With HSE03, we obtain for Zr2OsSi2 [C2/m] a computed energy band gap of 0.0 eV.